Within LAK, Cs2Al2P2S (C2/m) is found to have a calculated energy gap of 2.4 eV.